Calculated properties

[r2SCAN meta-GGA] Hf3Ti2TaN6 (R3m): superconducting gap variation over the Fermi surface (r2SCAN) = 44 %, ξ0 (clean limit, r2SCAN) = 43 nm, London magnetic penetration depth of the defect-free crystal = 71 nm, r2SCAN-calculated λ × mean-squared phonon energy = 1051 meV², r2SCAN logarithmically averaged phonon energy ħω_log = 29.6 meV